DFT results

PBE+U predicts that bixbyite manganic oxide in Ia-3, No. 206 (+1.5% uniaxial deformation along [001], cell otherwise fixed) has a net magnetic moment μ of 1.60 Bohr magnetons per atom.
PBEsol gives FeNiSn2 in P6/mmm (at 3 GPa) a net magnetic moment μ of 0.41 Bohr magnetons per atom.
PBE gives CoCuLi4O4 in P2/m, No. 10 (under biaxial strain of +1% in the (001) plane) a net magnetic moment μ of 0.20 Bohr magnetons per atom.
PBE predicts that NiPd in R-3m, No. 166 (under biaxial strain of -0.75% in the (0001) plane) has a net magnetic moment μ of 0.54 Bohr magnetons per atom.